Simulation summary

Calculations on hexagonal Eu(OH)3 with DFT-r2SCAN yield a valence band edge splitting ΔEv between spin channels of 0.21 eV and a CBM offset between the two spin channels of 3.73 eV.

Calculations on Ag2UV2Se6 (space group C2/m) with DFT-HSE06 yield a computed min. direct gap of 0.92 eV.